r²SCAN gives LaSrKTeO6 in F-43m, cubic (remark: doubtful) a hole effective mass (harmonic mean over directions) of 1.772 m_0. r2SCAN+D3(BJ)-ATM+SOC predicts that ZrLi2TeO6 in R3, rhombohedral (remark: doubtful) has a hole effective mass (harmonic mean over directions) of 2.474 m_0. WC predicts that NaNbO3 in Amm2 (-2% uniaxial strain along [010]) (remark: doubtful) has a hole effective mass (harmonic mean over directions) of 1.593 m_0. DFT-LDA predicts that MgScGaO4 in R3m (+0.8% biaxial strain in the (0001) plane) has a hole effective mass (harmonic mean over directions) of 1.425 m_0.